First-principles data

Compound & Space group & Method & Remark & Energy of mixing from Lu2O3 and La2O3 in the P-3m1 structure [meV/atom] \\
\hline
LaLuO3 & C2/m, no. 12 & r²SCAN+D4 & doubtful: the cell and its end members may not have kept one structure & 46.56 \\